First-principles data

HSE06 on r²SCAN+rVV10 geometries run on freestanding (001)-oriented Hf₀.₅Zr₀.₅O₂ thin film 6 cation layers thick, cut from the ferroelectric orthorhombic Pca2_1 phase, polar axis c, Hf and Zr in alternate planes, with 2 × (O replaced by NH) on each face per 26 Å² cell, faces named by its polarization as cut (remark: not checked against measurements; the film left that phase as it relaxed, and what it became depends on the search) finished: area-normalized excess energy ΔE/2A (average of both faces, relative to the crystal and free NH₃ and H₂O at 0 K) = 2.508 J m⁻², ΔE vs. bulk m-phase (P21/c) and free NH₃ and H₂O at 0 K = 757.1 meV per cation
r²SCAN on r²SCAN+rVV10 geometries run on freestanding (011)-oriented HfO₂ thin film 8 cation layers thick, cut from the ferroelectric orthorhombic Pca2_1 phase, polar axis [001], positive face: F⁻ added, negative face: O → F, 2 each per 37 Å² (remark: not checked against measurements; includes the effect of the field from its faces' net charge; it may have no barrier to the lower form; only metastable) finished: area-normalized excess energy ΔE/2A (average of both faces, relative to the crystal and free HF and H₂O at 0 K) = 0.773 J m⁻², ΔE vs. bulk m-phase (P21/c) and free HF and H₂O at 0 K = 285.6 meV per cation